When Ru2CaAs2 (#139) (after r2SCAN structural relaxation) is calculated with r²SCAN+SOC, the (ρ₀λ)_a, constant mean free path is 25.4 ×10⁻¹⁶ Ω m², the (ρ₀λ)_c, constant mean free path is 15.5 ×10⁻¹⁶ Ω m² and the resistivity scaling figure of merit ρλ (constant-λ approximation, from orientation-averaged σ) is 21.0 ×10⁻¹⁶ Ω m².
When Pd3B (Pnma) (r2SCAN structure, axes c < a < b) is calculated with LAK, the (ρ₀λ)_a, constant mean free path is 18.2 ×10⁻¹⁶ Ω m², the ρλ along the b axis at constant λ is 11.4 ×10⁻¹⁶ Ω m², the (ρ₀λ)_c, constant mean free path is 11.5 ×10⁻¹⁶ Ω m² and the resistivity scaling figure of merit ρλ (constant-λ approximation, from orientation-averaged σ) is 13.0 ×10⁻¹⁶ Ω m².
When NiYGe2 (#63) (DFT-r2SCAN optimised structure, a_0 < c_0 < b_0) is calculated with r²SCAN+SOC, the (ρ₀λ)_a, constant mean free path is 12.8 ×10⁻¹⁶ Ω m², the ρλ along the b axis at constant λ is 22.7 ×10⁻¹⁶ Ω m², the (ρ₀λ)_c, constant mean free path is 12.6 ×10⁻¹⁶ Ω m² and the resistivity scaling figure of merit ρλ (constant-λ approximation, from orientation-averaged σ) is 14.9 ×10⁻¹⁶ Ω m².
We ran DFT-HSE06 on Li2CdGe (Fm-3m) (r2SCAN structure) (remark: the lattice has imaginary phonons at 295 K in one or more functionals) and found that its product of bulk resistivity and electron mean free path, ρ₀λ, for constant mean free path is 12.2 ×10⁻¹⁶ Ω m².
When silver subfluoride (Ag2F) (after r2SCAN structural relaxation) is calculated with LAK, the (ρ₀λ)_a, constant mean free path is 16.9 ×10⁻¹⁶ Ω m², the (ρ₀λ)_c, constant mean free path is 120 ×10⁻¹⁶ Ω m² and the resistivity scaling figure of merit ρλ (constant-λ approximation, from orientation-averaged σ) is 23.7 ×10⁻¹⁶ Ω m².
When Be5Pd (#216) (after r2SCAN structural relaxation) is calculated with DFT-HSE06, the product of bulk resistivity and electron mean free path, ρ₀λ, for constant mean free path is 25.9 ×10⁻¹⁶ Ω m².
We ran DFT-PBEsol on PdSc (#221) (remark: not checked against measurements) and found that its product of bulk resistivity and electron mean free path, ρ₀λ, for constant mean free path is 7.60 ×10⁻¹⁶ Ω m².
When PtBaGe3 (#107) (after r2SCAN structural relaxation) is calculated with r²SCAN+SOC, the (ρ₀λ)_a, constant mean free path is 17.6 ×10⁻¹⁶ Ω m², the (ρ₀λ)_c, constant mean free path is 22.1 ×10⁻¹⁶ Ω m² and the resistivity scaling figure of merit ρλ (constant-λ approximation, from orientation-averaged σ) is 18.9 ×10⁻¹⁶ Ω m².
We ran DFT-PBEsol on Ni2TaTe2 (#62) (after r2SCAN structural relaxation, unit cell with b < a < c) (remark: without dispersion, so weakly bound layers or chains may lie too far apart) and found that its (ρ₀λ)_a, constant mean free path is 16.3 ×10⁻¹⁶ Ω m², its ρλ along the b axis at constant λ is 15.3 ×10⁻¹⁶ Ω m², its (ρ₀λ)_c, constant mean free path is 322 ×10⁻¹⁶ Ω m² and its resistivity scaling figure of merit ρλ (constant-λ approximation, from orientation-averaged σ) is 23.1 ×10⁻¹⁶ Ω m².
When TlCa3N (#221) (after r2SCAN structural relaxation) is calculated with DFT-PBEsol, the product of bulk resistivity and electron mean free path, ρ₀λ, for constant mean free path is 17.5 ×10⁻¹⁶ Ω m².
When ScGe2 (#63) (r²SCAN meta-GGA geometry, axes labelled b, a, c from longest to shortest) is calculated with LAK, the (ρ₀λ)_a, constant mean free path is 12.9 ×10⁻¹⁶ Ω m², the ρλ along the b axis at constant λ is 19.3 ×10⁻¹⁶ Ω m², the (ρ₀λ)_c, constant mean free path is 9.73 ×10⁻¹⁶ Ω m² and the resistivity scaling figure of merit ρλ (constant-λ approximation, from orientation-averaged σ) is 12.9 ×10⁻¹⁶ Ω m².
When PbSc3C (#221) (after r2SCAN structural relaxation) is calculated with DFT-PBEsol, the product of bulk resistivity and electron mean free path, ρ₀λ, for constant mean free path is 20.3 ×10⁻¹⁶ Ω m².
When Sn4Rh (#142) (after r2SCAN structural relaxation) is calculated with DFT-HSE06, the (ρ₀λ)_a, constant mean free path is 20.8 ×10⁻¹⁶ Ω m², the (ρ₀λ)_c, constant mean free path is 28.0 ×10⁻¹⁶ Ω m² and the resistivity scaling figure of merit ρλ (constant-λ approximation, from orientation-averaged σ) is 22.7 ×10⁻¹⁶ Ω m².
We ran DFT-PBEsol on SnNaS2 (#166) (after r2SCAN structural relaxation) (remark: the lattice has imaginary phonons at 295 K in one or more functionals) and found that its (ρ₀λ)_a, constant mean free path is 16.1 ×10⁻¹⁶ Ω m², its (ρ₀λ)_c, constant mean free path is 38.7 ×10⁻¹⁶ Ω m² and its resistivity scaling figure of merit ρλ (constant-λ approximation, from orientation-averaged σ) is 20.0 ×10⁻¹⁶ Ω m².
When NaCl-type SnSb (after r2SCAN structural relaxation) is calculated with DFT-PBEsol (remark: without dispersion, so weakly bound layers or chains may lie too far apart), the product of bulk resistivity and electron mean free path, ρ₀λ, for constant mean free path is 8.93 ×10⁻¹⁶ Ω m².
When YAl2 (#227) is calculated with LAK (remark: not checked against measurements), the product of bulk resistivity and electron mean free path, ρ₀λ, for constant mean free path is 18.1 ×10⁻¹⁶ Ω m².
When In3Pd2 (#164) (after r2SCAN structural relaxation) is calculated with r²SCAN+SOC, the (ρ₀λ)_a, constant mean free path is 13.3 ×10⁻¹⁶ Ω m², the (ρ₀λ)_c, constant mean free path is 19.7 ×10⁻¹⁶ Ω m² and the resistivity scaling figure of merit ρλ (constant-λ approximation, from orientation-averaged σ) is 14.9 ×10⁻¹⁶ Ω m².
When V3B2 (#127) is calculated with LAK (remark: not checked against measurements), the (ρ₀λ)_a, constant mean free path is 17.5 ×10⁻¹⁶ Ω m², the (ρ₀λ)_c, constant mean free path is 10.3 ×10⁻¹⁶ Ω m² and the product of bulk resistivity and electron mean free path, averaged over current directions, with constant mean free path is 14.2 ×10⁻¹⁶ Ω m².
We ran DFT-PBEsol on Pb3CuHf5 (#193) (after r2SCAN structural relaxation) and found that its (ρ₀λ)_a, constant mean free path is 37.7 ×10⁻¹⁶ Ω m², its (ρ₀λ)_c, constant mean free path is 9.51 ×10⁻¹⁶ Ω m² and its resistivity scaling figure of merit ρλ (constant-λ approximation, from orientation-averaged σ) is 19.0 ×10⁻¹⁶ Ω m².
When C14 Be2W (#194) (after r2SCAN structural relaxation) is calculated with r²SCAN+SOC, the (ρ₀λ)_a, constant mean free path is 26.5 ×10⁻¹⁶ Ω m², the (ρ₀λ)_c, constant mean free path is 16.7 ×10⁻¹⁶ Ω m² and the resistivity scaling figure of merit ρλ (constant-λ approximation, from orientation-averaged σ) is 22.2 ×10⁻¹⁶ Ω m².
When CsCl-type CaTl (Pm-3m) (r2SCAN structure) is calculated with r²SCAN+SOC, the product of bulk resistivity and electron mean free path, ρ₀λ, for constant mean free path is 13.1 ×10⁻¹⁶ Ω m².
We ran DFT-PBEsol on Cu2GeS3 (Imm2) (r2SCAN structure, axes a < c < b) (remark: its Fermi surface is small, so slight doping could change this greatly; it has a gap, or nearly one, in some functional, so may be no metal) and found that its (ρ₀λ)_a, constant mean free path is 98.1 ×10⁻¹⁶ Ω m², its ρλ along the b axis at constant λ is 458 ×10⁻¹⁶ Ω m², its (ρ₀λ)_c, constant mean free path is 306 ×10⁻¹⁶ Ω m² and its resistivity scaling figure of merit ρλ (constant-λ approximation, from orientation-averaged σ) is 192 ×10⁻¹⁶ Ω m².
When SrPtSb (P-6m2) (r2SCAN structure) is calculated with r²SCAN+SOC (remark: without dispersion, so weakly bound layers or chains may lie too far apart), the (ρ₀λ)_a, constant mean free path is 13.3 ×10⁻¹⁶ Ω m², the (ρ₀λ)_c, constant mean free path is 29.2 ×10⁻¹⁶ Ω m² and the resistivity scaling figure of merit ρλ (constant-λ approximation, from orientation-averaged σ) is 16.3 ×10⁻¹⁶ Ω m².
We ran DFT-PBEsol on Bi2Pb2Te5 (#164) (after r2SCAN structural relaxation) (remark: without dispersion, so weakly bound layers or chains may lie too far apart; its Fermi surface is small, so slight doping could change this greatly; it has a gap, or nearly one, in some functional, so may be no metal) and found that its (ρ₀λ)_a, constant mean free path is 224 ×10⁻¹⁶ Ω m², its (ρ₀λ)_c, constant mean free path is 799 ×10⁻¹⁶ Ω m² and its resistivity scaling figure of merit ρλ (constant-λ approximation, from orientation-averaged σ) is 295 ×10⁻¹⁶ Ω m².
We ran LAK on KCu2Se2 (I4/mmm) (r2SCAN structure) and found that its (ρ₀λ)_a, constant mean free path is 17.6 ×10⁻¹⁶ Ω m², its (ρ₀λ)_c, constant mean free path is 98.2 ×10⁻¹⁶ Ω m² and its resistivity scaling figure of merit ρλ (constant-λ approximation, from orientation-averaged σ) is 24.3 ×10⁻¹⁶ Ω m².
We ran DFT-PBEsol on PdHf2 (#227) (after r2SCAN structural relaxation) (remark: it has a gap, or nearly one, in some functional, so may be no metal) and found that its product of bulk resistivity and electron mean free path, ρ₀λ, for constant mean free path is 17.1 ×10⁻¹⁶ Ω m².
We ran DFT-r2SCAN on Ni2SrP2 (#139) (after r2SCAN structural relaxation) and found that its (ρ₀λ)_a, constant mean free path is 8.30 ×10⁻¹⁶ Ω m², its (ρ₀λ)_c, constant mean free path is 25.3 ×10⁻¹⁶ Ω m² and its resistivity scaling figure of merit ρλ (constant-λ approximation, from orientation-averaged σ) is 10.7 ×10⁻¹⁶ Ω m².
When CaHg2 (P6/mmm) (r2SCAN structure) is calculated with r²SCAN+SOC, the (ρ₀λ)_a, constant mean free path is 18.6 ×10⁻¹⁶ Ω m², the (ρ₀λ)_c, constant mean free path is 14.6 ×10⁻¹⁶ Ω m² and the resistivity scaling figure of merit ρλ (constant-λ approximation, from orientation-averaged σ) is 17.1 ×10⁻¹⁶ Ω m².
When Rb4Au7Sn2 (R-3m) (r2SCAN structure) is calculated with r²SCAN+SOC, the (ρ₀λ)_a, constant mean free path is 59.4 ×10⁻¹⁶ Ω m², the (ρ₀λ)_c, constant mean free path is 34.4 ×10⁻¹⁶ Ω m² and the resistivity scaling figure of merit ρλ (constant-λ approximation, from orientation-averaged σ) is 47.8 ×10⁻¹⁶ Ω m².
We ran DFT-PBEsol on PtTe (R-3m) (r2SCAN structure) (remark: without dispersion, so weakly bound layers or chains may lie too far apart) and found that its (ρ₀λ)_a, constant mean free path is 10.3 ×10⁻¹⁶ Ω m², its (ρ₀λ)_c, constant mean free path is 18.2 ×10⁻¹⁶ Ω m² and its resistivity scaling figure of merit ρλ (constant-λ approximation, from orientation-averaged σ) is 12.1 ×10⁻¹⁶ Ω m².
When OsTa2B2 (#128) (after r2SCAN structural relaxation) is calculated with r²SCAN+SOC, the (ρ₀λ)_a, constant mean free path is 25.9 ×10⁻¹⁶ Ω m², the (ρ₀λ)_c, constant mean free path is 16.9 ×10⁻¹⁶ Ω m² and the resistivity scaling figure of merit ρλ (constant-λ approximation, from orientation-averaged σ) is 22.0 ×10⁻¹⁶ Ω m².
We ran DFT-HSE06 on PdLi (#187) (after r2SCAN structural relaxation) and found that its (ρ₀λ)_a, constant mean free path is 9.49 ×10⁻¹⁶ Ω m², its (ρ₀λ)_c, constant mean free path is 32.6 ×10⁻¹⁶ Ω m² and its resistivity scaling figure of merit ρλ (constant-λ approximation, from orientation-averaged σ) is 12.4 ×10⁻¹⁶ Ω m².